First-principles data

Crystal & Space group & Case & Functional & Ionization potential (semilocal DFT) [eV] & Electron affinity Eea calculated with a semilocal XC functional [eV] \\
\hline
RbTaNb2O8 & Cmcm, orthorhombic & (010) surface & r2SCAN+rVV10 & 5.35 & 2.17 \\